Calculated properties

Q: What does HSE06 give for a strontium–vacancy defect pair (Sr_Hf–V_O) in monoclinic HfO₂ (P2₁/c, no. 14) (charge +1, spin 1/2, on the O site with 3 Hf at a mean 2.08 Å, about C1 symmetry, nucleus: Hf with 7 O at 2.04 to 2.26 Å, 2.21 Å from the atom with the most spin) (remark: this charge is never the stable one)?
A: The atomic spin population (Voronoi partitioning) is -0.008 electrons, the integrated p spin density inside the atomic PAW sphere is -0.001 electrons and the d-projected spin magnetization within the atom's PAW sphere is -0.009 electrons.